First-principles data

Q: What does r2SCAN+rVV10 give for the reaction Y-O + H2O → Y-OH + H-O of one molecule with one Y-O bond in Y2Si2O7 with an amorphous structure (at one 2.19 Å bond picked as typical, with the attacked Y bonded to 7 O, and the leaving O to 1 Si and 2 Y at angles of 108° and 141° to the bond, in the product) (remark: a learned potential made the glass; other bonds change too; the attacked bond doesn't fully break)?
A: The distance of the departing oxygen atom from the attacked yttrium atom is 2.38 Å, the Y···O separation of the attacked centre and the guest molecule's O is 2.43 Å, the distance between the attacking molecule's oxygen and the transferring hydrogen is 2.21 Å and the interatomic distance between the departing O and the migrating H is 0.98 Å.